Simulation summary

According to PBE0-D3(BJ)//ωB97X-D3(BJ), the reactant complex (RC) of the protolysis Al(OH)$_{2}$Cl(g) + H$_{2}$O(g) → Al(OH)$_{3}$(g) + HCl(g) (singlet state) (remark: not checked against measurements) has an enthalpy at 298 K relative to the separated reactants of -96.7 kJ/mol.

According to PW6B95-D3(BJ)//ωB97X-D3(BJ), the exit-channel complex of the gas-phase WOF$_{4}$ + SiHCl$_{3}$ → WO(SiCl$_{3}$)F$_{3}$ + HF silylation (singlet state) (remark: not checked against measurements) has an enthalpy at 298 K relative to the separated reactants of 87.7 kJ/mol.